Calculated properties

## In3AlP4 (Amm2)
DFT (PBEsol) results
V/N: 24.1 Å3/atom

## FeCrTe<sub>2</sub> (P-3m1), (10-10) facet, 6.9 Å slab
SevenNet-l3i5 (machine-learned potential) results
surface energy γ: 0.43 J/m2

## Mg3ZnO4 (P4/mmm), (110) surface, 4.2 Å film
DFT (PBEsol) results
surface energy γ: 0.93 J/m2

## NiCo<sub>2</sub>Pt (P3m1)
SCAN results
DOS within ~0.4 eV of E<sub>F</sub>: 0.755 states/eV per atom
spin polarization P close to the Fermi level: -61.04 %
highest spin moment of any atom: 1.981 μ_B

## AlInO<sub>3</sub> (Cm)
DFT (PBE) results
ΔH<sub>f</sub>: -2.12 eV per atom

## willemite-II silicon nitride, neutral v<sub>N</sub>, simulation box of 28 atoms
DFT (PBE) results
M<sub>tot</sub> per cell: 1 μ_B
highest spin moment of any atom: 0.265 μ_B

## InPN2O (Cm)
WC results
remark: doubtful: it includes the strain energy of another functional's geometry
ΔH<sub>f</sub>: -0.54 eV per atom

## ordered Hf<sub>0.5</sub>Ti<sub>0.5</sub>N (P4/mmm), (110) facet, 11.1 Å slab
DFT (PBE) results
theoretical bandgap energy: 0.00 eV

## rock-salt zirconium monocarbide (Fm-3m), (001) facet, 14.0 Å slab
rVV10 results
DOS within ~0.2 eV of E<sub>F</sub>: 0.135 states/eV per atom

## Al<sub>3</sub>PAsSb (P3m1), Si<sub>Al</sub> (next to 3 As and 1 Sb), 8.33% Si doping
DFT (PBEsol) results
remark: doubtful
M<sub>tot</sub> per cell: 0.443 μ_B
highest spin moment of any atom: 0.057 μ_B

## ordered Sn<sub>0.5</sub>Ge<sub>0.5</sub>O<sub>2</sub> (Cmmm), neutral v<sub>Sn</sub>, relative to the pure elements, supercell of 24 atoms
DFT (PBEsol) results
defect formation enthalpy ΔH<sub>f</sub>: 11.09 eV

## SnPtSe4 (P21/m), sheet, 1 layer
DFT-LDA results
theoretical bandgap energy: 1.07 eV

## wurtzite indium(III) antimonide
PET-MAD-S 1.6 (machine-learned potential) results
ΔH<sub>f</sub>: -0.23 eV per atom
experiment: InSb (F-43m): formation enthalpy = -7.44 kcal/mol (298 K)

## BiPbTi<sub>2</sub>O<sub>6</sub> (R3), atomically thin sheet, N = 2 layers
r2SCAN meta-GGA results
theoretical bandgap energy: 0.00 eV

## ordered Zr<sub>0.8</sub>Ti<sub>0.2</sub>C (C2/m)
PET-MAD-S 1.6 (machine-learned potential) results
bulk modulus K: 212 GPa

## MoTe2 (P21/m), sheet, 1 layer
DFT-LDA results
DOS within ~0.2 eV of E<sub>F</sub>: 0.266 states/eV per atom

## Sn<sub>2</sub>Si<sub>6</sub>GeC<sub>7</sub> (Imm2)
MACE-MPA-0 (machine-learned potential) results
ΔH<sub>f</sub>: 0.33 eV per atom

## HfTiGe2 (Amm2), (010) surface, 3.8 Å film
DFT-LDA results
vacuum work function: 4.06 eV

## In3NP2 (P3m1), S substituting for N, 1 in 4
r2SCAN meta-GGA results
lattice parameter a: 4.047 Å
c lattice constant: 9.816 Å
⟨d<sub>NN</sub>⟩ (dopant site, 4-fold coordination): 2.686 Å
per-atom volume change ΔV/V<sub>0</sub>: 4.613 %

## ordered Ge<sub>0.9</sub>Si<sub>0.1</sub> (Cm), neutral Si<sub>i</sub>, 30-atom cell, Si-rich growth conditions
RPBE results
remark: doubtful: it includes the strain energy of another functional's geometry
defect formation enthalpy ΔH<sub>f</sub>: 3.85 eV

## ordered W<sub>0.5</sub>Mo<sub>0.5</sub>Te<sub>2</sub> (P-6m2), neutral v<sub>Te</sub> (next to 3 W), simulation box of 24 atoms
rev-vdW-DF2 results
mean outward NN displacement Δr around the defect: -0.191 Å
largest displacement magnitude among host-lattice atoms: 0.236 Å

## hafnia (HfO<sub>2</sub>), (001)-cut slab, thickness ~8 Å, Zr replacing the outermost Hf atoms
DFT (PBEsol) results
electron affinity (EA): 2.04 eV

## Ga<sub>3</sub>SeS<sub>2</sub> (C2/m), atomically thin sheet, number of layers: 1
r²SCAN+rVV10 results
theoretical minimum direct band gap: 2.842 eV

## HfZrSi2 (Pmc21), W substituting for Hf, 25% W
PW91 results
DOS within ~0.4 eV of E<sub>F</sub>: 0.381 states/eV per atom